DFT results

HSE06 + SOC run on MgGa2SiAs4 (space group #121), n-type conduction finished: highest power factor over relaxation time (300 K) = 5.7 ×10¹⁰ W/(m K² s), highest power factor over relaxation time (600 K) = 24 ×10¹⁰ W/(m K² s), highest power factor over relaxation time (900 K) = 53 ×10¹⁰ W/(m K² s)
r²SCAN+U run on orthorhombic Fe2Mo3O12 finished: vibrational free energy (50 K) = 71 meV/atom, vibrational free energy (100 K) = 69 meV/atom, vibrational free energy (200 K) = 58 meV/atom, vibrational free energy (298 K) = 39 meV/atom, vibrational free energy (600 K) = -53 meV/atom, vibrational free energy (1000 K) = -229 meV/atom